DFT results

According to LDA, LiN3 (space group R-3m) has an atomic volume of 10 Å3/atom.

According to PET-OMat-S+D3(BJ) (machine-learned potential), CuIn₂BiSe₂ (space group No. 119) has an atomic volume of 29 Å3/atom.

According to HSEsol, BaCdPt₂Al (space group No. 119) has an atomic volume of 22 Å3/atom.

According to r2SCAN+D3(BJ)-ATM+SOC, W₃Nb (space group No. 63) has an atomic volume of 16 Å3/atom.